r²SCAN with the gap of HSE06, with independent particles run on Ac2Ti2O7 (Cmc21) finished: 193 nm k value of the film = 1.19, index of refraction of the film at 193 nm = 2.26
r2SCAN meta-GGA run on FeCo2Ni3Pt3 (Pmmm) finished: shear modulus μ = 98 GPa, Young's modulus (Y) = 256 GPa